{"compound": "Mg2SnS4", "space_group": "Pnma", "system": "Sb on Sn's site", "method": "HSE06", "(+1/0) defect level above the top of the valence band [eV]": 2.04, "(+1/0) defect level below the bottom of the conduction band [eV]": 1.20, "(0/-1) defect level above the top of the valence band [eV]": 2.23, "(0/-1) defect level below the bottom of the conduction band [eV]": 1.01}